1. (101) surface of α-cristobalite SiO2 with a single-silanol density of 4.9 nm⁻², etch step (*O)3SnF + H2O(g) → (*O)2SnF(OH)···*OH (H2O adding across the Sn-O back bond; Sn in place of the reacting Si atom), in-plane cell area of 1.63 nm²: r²SCAN+rVV10 change in the cell's outward dipole (with the products adsorbed, from the surface before the step) 0.09 e Å
2. hydrogen-terminated silicon (111) with one Si-H bond per top-layer atom, etch step (*Si)GeH2F → *SiF + GeH2(g) (GeH2 leaving), in-plane cell area of 1.15 nm²: r²SCAN+rVV10 change in the cell's outward dipole (after the step, with any gaseous product gone, from the surface before the step) -0.01 e Å